Calculated properties

Within optB88-vdW on rev-vdW-DF2 geometries, an ordered monolayer of the amine C6H7N (R-NH2 → RNH2*, R = phenyl) on adsorbate-free Ti(0001) surface (4.49 molecules per nm², 2 per cell) (remark: not checked against measurements; r2SCAN+rVV10's magnetism here may be an artefact; not every molecule is bonded to the surface; a ring has leant over, and binds through its carbons; without spin, though the layer may be magnetic) is found to have a reaction energy per molecule (from the uncoated surface and the gas, negative if favourable) of -2.14 eV.
the bimolecular gas-phase abstraction step NH₂ + Ta(CH₃)₃Cl₂ → NH₃ + Ta(CH₂)(CH₃)₂Cl₂ was studied in ωB97M-V//ωB97X-D3(BJ) (remark: this method missed its lab check on activation energies), where its activation enthalpy at 298 K (from separated reactants, doublet path) equals 16.8 kJ/mol.
ZrO₂ [P4₂/nmc, No. 137] (tetragonal structure, in tension along [110], other stresses relaxed) was studied in RPBE (remark: past the first instability in r2SCAN), where its true tensile stress (at 20% tensile strain) equals 53.4 GPa, its true tensile stress (at 22.5% tensile strain) equals 57.6 GPa, its true tensile stress (at 25% tensile strain) equals 61.5 GPa, its true tensile stress (at 27.5% tensile strain) equals 64.7 GPa, its true tensile stress (at 30% tensile strain) equals 67.9 GPa and its true tensile stress (at 32.5% tensile strain) equals 70.0 GPa.
Within RPBE, V at the coincidence interface of Mo(110) with β-Si3N4(0001) (one solute atom per 1.05 nm², matched at 15:2 surface cells, rotated by 19.5°, Si3N4 strained by 3.6% and 1.5%) (remark: the same calculation in r2SCAN missed its lab check; an idealized interface, with no sites tried inside the Si3N4; the fracture surfaces are metastable; the parted face has a broken bond, near which the guest sits; includes a transfer of charge that parted faces wouldn't have) is found to have a Rice-Wang change in the work of separation per solute atom (negative if embrittling) (solute on the Si3N4 fracture surface) of -1.34 eV.
Within LAK on r2SCAN geometries, the metal atom (of those within 4 Å) whose 1s level changes most at interstitial H (charge +1) in amorphous InGaZnO4 (cooled at 270 K/ps) (remark: such values missed their lab check; a learned potential made the glass; some sites include a lasting rearrangement of the glass) is found to have a size of the quadrupole coupling C_Q of ⁶⁷Zn (mean over 13 sites where that is Zn) of 34.0 MHz, a size of the quadrupole coupling C_Q of ⁶⁷Zn (lowest of 13 sites where that is Zn) of 16.5 MHz, a size of the quadrupole coupling C_Q of ⁶⁷Zn (highest of 13 sites where that is Zn) of 52.8 MHz, a scatter (1σ) of the size of the quadrupole coupling C_Q of ⁶⁷Zn (over 13 sites where that is Zn) of 12.3 MHz and a size of the quadrupole coupling C_Q of ⁶⁷Zn (mean over the 8 sites where it's bonded to 4 O) of 28.6 MHz.
An O atom (bonded to 1 In and 3 Zn; 3.86 Å from the defect) at interstitial H (charge -1; as a hydroxyl; nearest metals Zn at 2.6 Å, Zn at 2.6 Å, In at 2.6 Å, In at 2.8 Å and In at 2.8 Å) in a-InGaZnO (In:Ga:Zn = 2:1:3) was studied in LAK on r2SCAN geometries (remark: such values missed their lab check; a learned potential made the glass; it may ionize in a larger cell; metals trap two of the electrons, and in HSE06 such forms are almost never as stable as charge +1; includes a lasting rearrangement of the glass), where its quadrupole coupling C_Q of ¹⁷O equals 2.43 MHz.
Within r²SCAN, a Zn atom (bonded to 5 O; 2.56 Å from the defect) at interstitial H (charge +1; as a hydroxyl; nearest metals Ga at 2.4 Å, Zn at 2.6 Å, Zn at 2.6 Å, Ga at 2.6 Å and Zn at 2.7 Å) in non-crystalline Ga-Zn oxide of metal composition Ga:Zn = 1:1 (remark: such values missed their lab check; a learned potential made the glass) is found to have a quadrupole coupling C_Q of ⁶⁷Zn of -36.6 MHz and a field-gradient asymmetry η of 0.57.
Within a mean-field microkinetic model on optB88-vdW//rev-vdW-DF2 (worse than guessing on published processes), thermal Ir ALD on Ir(100) (Ir(hfac)(CO)₂/purge/H₂O/purge) (doses: 10 Pa for 2 s then 100 Pa for 10 s, with 5 s purges, hfac: hexafluoroacetylacetonate) (remark: this model missed its lab check; the model has no sink for the precursor's carbon, so any that stays limits growth; no sign that the precursor is stable) is found to have a highest temperature of the ALD window (scanned from 50 to 400 °C) of 400 °C.
Within TASK, interstitial H near SiO₂ on polar Al₀.₂₅Ga₀.₇₅N faces (1.5 Å into the amorphous SiO2 from interface 1, the metal face, (0001), of Al0.25Ga0.75N against SiO2, bonded to 1 N at charge +1, bonded to 1 Al at charge -1) (remark: one site in one model; shallow levels aren't counted; its depth differs with its charge) is found to have a stable charge with the Fermi level at the VBM of Al0.25Ga0.75N of 1 e and a stable charge with the Fermi level at the CBM of Al0.25Ga0.75N of -1 e.
Within r2SCAN+rVV10, the band of the bend of OH bonded to Si (mixed with the Si-O stretch of OH bonded to Si; the 3rd highest in wavenumber of 3 such; 2 modes per cell) at the reacting site before the step Sn-O-H* + HfCl4 → Sn-O-HfCl3* + HCl (earlier: SnCl4 binds at O-H and loses Cl as HCl, then H2O replaces the grafted group's Cl with OH, releasing HCl (three times)) on SiO₂(101) (α-cristobalite, 4.9 single silanols/nm²) (1.6 nm² cell) (remark: such values missed their lab check in r2SCAN+rVV10) is found to have a harmonic wavenumber (intensity-weighted mean) of 881 cm-1.
Within transition-state theory on PBEsol with r2SCAN+rVV10's prefactor, a single In adatom at an A step (with a square microfacet) of Au(111) (remark: the same calculation in r2SCAN+rVV10 missed its lab check on barriers) is found to have a rate per path of hopping along the step's foot (25 °C) of 1.8e+07 s⁻¹, a rate per path of hopping along the step's foot (100 °C) of 2e+08 s⁻¹, a rate per path of hopping along the step's foot (250 °C) of 3.1e+09 s⁻¹ and a rate per path of hopping along the step's foot (400 °C) of 1.4e+10 s⁻¹.
Within rev-vdW-DF2, an ordered monolayer of the carboxylic acid C12H22O2 (R-COOH → RCOO* + H*, R = undec-10-enyl, H* on a surface anion) on clean (001) surface of monoclinic HfO₂ (3.79 molecules per nm², 1 per cell) (remark: this kind of calculation missed its lab check; includes a rearrangement of the surface) is found to have a monolayer thickness (from the uncoated surface's top atom to the molecules', not counting H) of 11.0 Å.
Interstitial C in c-In₂O₃ (charge +4, no free-carrier scattering) was studied in PBEsol (partly with r2SCAN force constants) + T-matrix and Boltzmann transport (remark: the same calculation in r2SCAN missed its lab check on dopants that give free carriers; the defect's scattering is probably a little low; rough, as it's largely extrapolated to long waves), where its lattice thermal conductivity at 300 K (1e21 defects/cm³) equals 3.95 W/(m K).
A Ga atom (bonded to 5 O; 3.73 Å from the defect) at an O vacancy (charge 0; the missing O was bonded to 1 In and 2 Ga; nearest metals Ga at 1.6 Å, Ga at 1.8 Å, In at 2.5 Å, Ga at 3.0 Å and Zn at 3.2 Å) in a-InGaZnO (In:Ga:Zn = 1:3:2) was studied in r²SCAN (remark: not checked against measurements; a learned potential made the glass; with the core hole its sign may differ), where its initial-state Ga 1s binding-energy shift (relative to its element's mean in the defect-free film) equals 0.01 eV and its initial-state Ga 1s binding-energy shift (relative to the same atom without the defect) equals 0.15 eV.
SiGe (F-43m) with O replacing 1.56% of the Si atoms (3.7×10²⁰ cm⁻³) (ordered alloy, periodic array of neutral dopants, at the undoped r2SCAN lattice, site symmetry 3m) was studied in r²SCAN (remark: not checked against measurements; another form is close in energy, and other methods may prefer it), where its mean nearest-neighbor distance of O equals 2.287 Å, its shortest nearest-neighbor distance of O equals 2.047 Å, its longest nearest-neighbor distance of O equals 3.006 Å, its displacement of O from the lattice site equals 0.70 Å, its mean nearest-neighbor distance of the replaced atom in the undoped host equals 2.402 Å and its mean linear lattice strain if the cell were freed equals -0.163 %.
Within RPBE, a 6-atom Sb cluster on TiN(111) capped by 1 ML F occupying the N sites of the following layer (lowest form found, unreacted with the surface) (remark: the same calculation in r2SCAN+rVV10 missed its lab check; rests on an intact structure that is metastable against reacting with the surface; an idealized termination) is found to have a binding energy per atom against isolated adatoms (positive if bound) of 2.05 eV and an energy to detach one atom as an isolated adatom of 2.46 eV.